CH3OH* → CH3O* + H* on Mo(110) precovered with 6.2 I/nm², surface cell area 1.12 nm² by harmonic transition-state theory on r²SCAN+rVV10//rev-vdW-DF2 (remark: the same calculation in rev-vdW-DF2 missed its lab check on clean surfaces' barriers) => log10(kf/s⁻¹) at 200 °C 10.8, log10(kf/s⁻¹) at 300 °C 11.3, log10(kf/s⁻¹) at 400 °C 11.6, log10 of the reverse rate constant in s⁻¹ at 300 °C, per site at unit coverages -1.9
reaction TiCpCl3* → TiCpCl2* + Cl* on Si-terminated C54-TiSi2(111) precovered with 17.6 Ti per nm², surface cell area 1.36 nm² by harmonic transition-state theory on r²SCAN+rVV10//rev-vdW-DF2 (remark: the same calculation in rev-vdW-DF2 missed its lab check on clean surfaces' barriers; the program warned about an electronic state; an adsorbed state may be short-lived; it may split as it lands; may be too fast, as any rise to the separated fragments isn't counted) => log10(kf/s⁻¹) at 200 °C 11.8, log10(kf/s⁻¹) at 300 °C 12.0, log10(kf/s⁻¹) at 400 °C 12.1
CH3CH2I* → CH2CH2I* + H* on Ru(0001) precovered with 11.8 F/nm², surface cell area 1.02 nm² by harmonic transition-state theory on RPBE//rev-vdW-DF2 (remark: the barrier may be far too high, as the path may not begin at the reactant's lowest pose) => log10(kf/s⁻¹) at 200 °C -15.6, log10(kf/s⁻¹) at 300 °C -10.9, log10(kf/s⁻¹) at 400 °C -7.5, log10 of the reverse rate constant in s⁻¹ at 300 °C, per site at unit coverages 11.6, log10(sr) at 300 °C, with sr the reactive sticking coefficient without blocking by the layer -26.0
surface reaction Hf(NH3)Br2_ads → HfBr2_ads + NH3_ads at the Hf/N-terminated (100) surface of HfN by harmonic transition-state theory on optB88-vdW//rev-vdW-DF2 (remark: the same calculation in rev-vdW-DF2 missed its lab check on barriers) => log10(kf/s⁻¹) at 200 °C 5.2, log10(kf/s⁻¹) at 300 °C 6.6, log10(kf/s⁻¹) at 400 °C 7.5, log10 of the reverse rate constant in s⁻¹ at 300 °C, per site at unit coverages 5.7
reaction Al(acac)I* → Al(acac)* + I* on Al/Cu-terminated θ-CuAl2(101), acac: acetylacetonate by harmonic transition-state theory on r²SCAN+rVV10//rev-vdW-DF2 (remark: the same calculation in rev-vdW-DF2 missed its lab check on barriers) => log10(kf/s⁻¹) at 200 °C 11.2, log10(kf/s⁻¹) at 300 °C 11.8, log10(kf/s⁻¹) at 400 °C 12.3, log10 of the reverse rate constant in s⁻¹ at 300 °C, per site at unit coverages 13.0
MoSi2(110) surface step MoOBr(a) → MoO(a) + Br(a) (tetragonal phase, Mo/Si-terminated) by harmonic transition-state theory on RPBE//rev-vdW-DF2 => log10(kf/s⁻¹) at 200 °C -6.2, log10(kf/s⁻¹) at 300 °C -2.9, log10(kf/s⁻¹) at 400 °C -0.6, log10 of the reverse rate constant in s⁻¹ at 300 °C, per site at unit coverages 7.1
the reaction CH2C(CH2)NH* → CH2C(CH2)N* + H* on Al-terminated NiAl(100) by harmonic transition-state theory on RPBE//rev-vdW-DF2 => log10(kf/s⁻¹) at 200 °C 1.3, log10(kf/s⁻¹) at 300 °C 3.3, log10(kf/s⁻¹) at 400 °C 4.8, log10 of the reverse rate constant in s⁻¹ at 300 °C, per site at unit coverages -3.1
the reaction Al(CH3)3Cl* → Al(CH3)3* + Cl* on Al-terminated Al3Ta(110) precovered with 8.6 C per nm², 1.4 nm² cell by harmonic transition-state theory on optB88-vdW//rev-vdW-DF2 (remark: the same calculation in rev-vdW-DF2 missed its lab check on clean surfaces' barriers; the surface itself rearranges; the layer rearranges into a lower form than its reference; the layer has a lower arrangement that the search missed; counts from the reactant's rearranged layer; may include a further rebuilding of the surface) => log10(kf/s⁻¹) at 200 °C 9.9, log10(kf/s⁻¹) at 300 °C 10.6, log10(kf/s⁻¹) at 400 °C 11.1